Calculated properties

the gas-phase dissociative ionization e⁻ + SiCl(OMe)3 → Si(OMe)3 + Cl⁺ + 2 e⁻ by B2GP-PLYP-D3(BJ)//ωB97X-D3(BJ) (remark: not checked against measurements) => thermochemical threshold energy at 0 K 18.00 eV
the gas-phase dissociative electron attachment e⁻ + SiMe3(iBu) → SiMe2(iBu) + CH3⁻ by r²SCAN-D4//ωB97X-D3(BJ) (remark: not checked against measurements) => thermochemical threshold energy at 0 K 3.71 eV